r2SCAN+rVV10 run on Zn adatom on a free-standing h-BN monolayer with a 21.8° 5-7 grain boundary with N-N bonds (remark: this method missed its lab check) finished: adsorption energy at the most stable site, relative to the isolated atom (positive = bound) = 0.19 eV, saddle-point energy for permeation relative to the free atom = 2.67 eV, E_f at the lowest-energy site (μ_Zn = bulk Zn) = 1.49 eV, transition-state energy of through-layer migration, bulk zinc as reference = 4.35 eV, lowest-energy-site energy with respect to an adatom on the pristine monolayer = -0.05 eV, energy at the top of the pass-through path measured from the adatom state on the pristine monolayer = 2.81 eV
rev-vdW-DF2 run on single chromium adatom on suspended monolayer TaS₂ (1H polytype) without defects (remark: the same calculation in r2SCAN+rVV10 missed its lab check) finished: adsorption energy at the most stable site, relative to the isolated atom (positive = bound) = 3.63 eV, saddle-point energy for permeation relative to the free atom = -0.64 eV, E_f at the lowest-energy site (μ_Cr = bulk Cr) = 0.70 eV, transition-state energy of through-layer migration, bulk chromium as reference = 3.69 eV
r2SCAN+rVV10 run on one Mg atom on unsupported monolayer h-BN with one missing B atom (remark: this method missed its lab check) finished: adsorption energy at the most stable site, relative to the isolated atom (positive = bound) = 6.13 eV, saddle-point energy for permeation relative to the free atom = -4.87 eV, E_f at the lowest-energy site (μ_Mg = bulk Mg) = -4.32 eV, transition-state energy of through-layer migration, bulk magnesium as reference = -3.05 eV, lowest-energy-site energy with respect to an adatom on the pristine monolayer = -5.99 eV, energy at the top of the pass-through path measured from the adatom state on the pristine monolayer = -4.73 eV
rev-vdW-DF2 on r2SCAN+rVV10 geometries run on Au adatom on substrate-free graphene with a V_2 (divacancy) defect (remark: the same calculation in r2SCAN+rVV10 missed its lab check) finished: adsorption energy at the most stable site, relative to the isolated atom (positive = bound) = 4.19 eV, saddle-point energy for permeation relative to the free atom = -4.19 eV, lowest-energy-site energy with respect to an adatom on the pristine monolayer = -3.81 eV, energy at the top of the pass-through path measured from the adatom state on the pristine monolayer = -3.81 eV
RPBE on r2SCAN+rVV10 geometries run on one Nb atom on free-standing monolayer 1H-MoSe2 with two neighbouring empty Se columns (remark: the same calculation in r2SCAN+rVV10 missed its lab check) finished: adsorption energy at the most stable site, relative to the isolated atom (positive = bound) = 5.86 eV, saddle-point energy for permeation relative to the free atom = -4.99 eV, lowest-energy-site energy with respect to an adatom on the pristine monolayer = -4.16 eV, energy at the top of the pass-through path measured from the adatom state on the pristine monolayer = -3.29 eV
rev-vdW-DF2 on r2SCAN+rVV10 geometries run on one Ag atom on free-standing graphene with a 555-777 divacancy (remark: the same calculation in r2SCAN+rVV10 missed its lab check) finished: adsorption energy at the most stable site, relative to the isolated atom (positive = bound) = 0.82 eV, saddle-point energy for permeation relative to the free atom = 5.10 eV, lowest-energy-site energy with respect to an adatom on the pristine monolayer = -0.66 eV, energy at the top of the pass-through path measured from the adatom state on the pristine monolayer = 5.27 eV
rev-vdW-DF2 on r2SCAN+rVV10 geometries run on lone lithium (Li) atom on free-standing pristine monolayer 1H-WSe₂, lattice stretched 4% in both in-plane directions (remark: the same calculation in r2SCAN+rVV10 missed its lab check) finished: adsorption energy at the most stable site, relative to the isolated atom (positive = bound) = 1.62 eV, saddle-point energy for permeation relative to the free atom = 0.98 eV
RPBE on r2SCAN+rVV10 geometries run on free-standing h-BN monolayer with one hexagonal ring removed and its 6 rim atoms each terminated with one H, plus one Pb adatom (remark: the same calculation in r2SCAN+rVV10 missed its lab check) finished: adsorption energy at the most stable site, relative to the isolated atom (positive = bound) = 0.14 eV, saddle-point energy for permeation relative to the free atom = 1.15 eV, lowest-energy-site energy with respect to an adatom on the pristine monolayer = -0.12 eV, energy at the top of the pass-through path measured from the adatom state on the pristine monolayer = 1.17 eV
RPBE on rescaled r2SCAN geometries run on Mo (molybdenum) in No. 229, N_i-O_i defect pair, cell with 108 lattice sites, solute–solute distance 2.59 Å, 1 bridging host atom, N 6-fold and O 4-fold coordinated to Mo (remark: not checked against measurements; the interaction reaches far, so further shells and periodic images may matter) finished: binding energy E_b (positive values indicate an attractive interaction) = 0.121 eV
rev-vdW-DF2 on r2SCAN+rVV10 geometries run on single Ru atom on suspended single-layer 1H-MoSe₂ with one V_Se in the top face (remark: the same calculation in r2SCAN+rVV10 missed its lab check) finished: adsorption energy at the most stable site, relative to the isolated atom (positive = bound) = 5.09 eV, saddle-point energy for permeation relative to the free atom = -2.48 eV, lowest-energy-site energy with respect to an adatom on the pristine monolayer = -2.29 eV, energy at the top of the pass-through path measured from the adatom state on the pristine monolayer = 0.32 eV
rev-vdW-DF2 on r2SCAN+rVV10 geometries run on single Cr adatom on freestanding single-layer h-BN with an B-centred tetravacancy (central B and its three neighbours removed) (remark: the same calculation in r2SCAN+rVV10 missed its lab check) finished: adsorption energy at the most stable site, relative to the isolated atom (positive = bound) = 1.61 eV, lowest-energy-site energy with respect to an adatom on the pristine monolayer = -1.37 eV
HSE06+rVV10 on r2SCAN+rVV10 geometries run on one Ag adatom on 6% biaxially tensile-strained free-standing monolayer 1H-MoS₂ with two S vacancies, one on each face, as near as they can be (remark: the same calculation in r2SCAN+rVV10 missed its lab check) finished: adsorption energy at the most stable site, relative to the isolated atom (positive = bound) = 3.65 eV, saddle-point energy for permeation relative to the free atom = -3.29 eV, lowest-energy-site energy with respect to an adatom on the pristine monolayer = -2.07 eV, energy at the top of the pass-through path measured from the adatom state on the pristine monolayer = -1.71 eV
r2SCAN+rVV10 run on Pt adatom on a free-standing h-BN monolayer with a 21.8° 5-7 grain boundary with B-B bonds (remark: this method missed its lab check) finished: adsorption energy at the most stable site, relative to the isolated atom (positive = bound) = 3.73 eV, saddle-point energy for permeation relative to the free atom = -0.47 eV, E_f at the lowest-energy site (μ_Pt = bulk Pt) = 2.38 eV, transition-state energy of through-layer migration, bulk platinum as reference = 5.64 eV, lowest-energy-site energy with respect to an adatom on the pristine monolayer = -2.02 eV, energy at the top of the pass-through path measured from the adatom state on the pristine monolayer = 1.24 eV
HSE06+rVV10 on r2SCAN+rVV10 geometries run on lone ruthenium (Ru) atom on free-standing pristine monolayer 1H-WSe₂, lattice stretched 4% in both in-plane directions (remark: the same calculation in r2SCAN+rVV10 missed its lab check) finished: adsorption energy at the most stable site, relative to the isolated atom (positive = bound) = 2.73 eV, saddle-point energy for permeation relative to the free atom = -1.71 eV
HSE06+rVV10 on r2SCAN+rVV10 geometries run on single Sr adatom on a defect-free, free-standing h-BN monolayer (remark: the same calculation in r2SCAN+rVV10 missed its lab check) finished: adsorption energy at the most stable site, relative to the isolated atom (positive = bound) = 0.24 eV, saddle-point energy for permeation relative to the free atom = 9.50 eV
r2SCAN meta-GGA run on Cu (copper) in No. 225, Mo_Cu + N_i defect complex, 108-atom host supercell (remark: not checked against measurements) finished: E_bind for the most energetically favourable geometry found (positive if bound) = 1.361 eV
r2SCAN+rVV10 run on one Pb atom on free-standing pristine monolayer GaSe (remark: this method missed its lab check) finished: adsorption energy at the most stable site, relative to the isolated atom (positive = bound) = 0.78 eV, E_f at the lowest-energy site (μ_Pb = bulk Pb) = 2.32 eV
HSE06+rVV10 on r2SCAN+rVV10 geometries run on single Na atom on freestanding pristine graphene (remark: the same calculation in r2SCAN+rVV10 missed its lab check; may not be converged) finished: adsorption energy at the most stable site, relative to the isolated atom (positive = bound) = 0.80 eV, saddle-point energy for permeation relative to the free atom = 13.08 eV
rev-vdW-DF2 on r2SCAN+rVV10 geometries run on Zr single atom on defective free-standing 1H-WS₂ monolayer with a four-atom vacancy (1 W + 3 neighbouring S) cut from the upper side (remark: the same calculation in r2SCAN+rVV10 missed its lab check) finished: adsorption energy at the most stable site, relative to the isolated atom (positive = bound) = 8.61 eV, lowest-energy-site energy with respect to an adatom on the pristine monolayer = -6.11 eV
rev-vdW-DF2 on r2SCAN+rVV10 geometries run on single Fe atom on freestanding monolayer 1H-MoS₂ with a V_Mo defect (remark: the same calculation in r2SCAN+rVV10 missed its lab check) finished: adsorption energy at the most stable site, relative to the isolated atom (positive = bound) = 9.19 eV, lowest-energy-site energy with respect to an adatom on the pristine monolayer = -6.90 eV
RPBE on rev-vdW-DF2 geometries run on one Na atom on free-standing pristine monolayer 1H-TaS2 (remark: the same calculation in r2SCAN+rVV10 missed its lab check) finished: adsorption energy at the most stable site, relative to the isolated atom (positive = bound) = 2.70 eV, saddle-point energy for permeation relative to the free atom = 2.89 eV
RPBE on r2SCAN+rVV10 geometries run on single iridium adatom on suspended monolayer InSe without defects (remark: the same calculation in r2SCAN+rVV10 missed its lab check) finished: adsorption energy at the most stable site, relative to the isolated atom (positive = bound) = 4.55 eV, saddle-point energy for permeation relative to the free atom = -2.78 eV
HSE06+rVV10 on r2SCAN+rVV10 geometries run on one Re atom adsorbed on freestanding graphene with an SW defect (remark: the same calculation in r2SCAN+rVV10 missed its lab check; a second code binds it more weakly) finished: adsorption energy at the most stable site, relative to the isolated atom (positive = bound) = 2.30 eV, saddle-point energy for permeation relative to the free atom = 0.96 eV
rev-vdW-DF2 on r2SCAN+rVV10 geometries run on Y single atom on defective free-standing 1H-WS₂ monolayer with a four-atom vacancy (1 W + 3 neighbouring S) cut from the upper side (remark: the same calculation in r2SCAN+rVV10 missed its lab check) finished: adsorption energy at the most stable site, relative to the isolated atom (positive = bound) = 6.71 eV, saddle-point energy for permeation relative to the free atom = -5.80 eV, lowest-energy-site energy with respect to an adatom on the pristine monolayer = -4.78 eV, energy at the top of the pass-through path measured from the adatom state on the pristine monolayer = -3.88 eV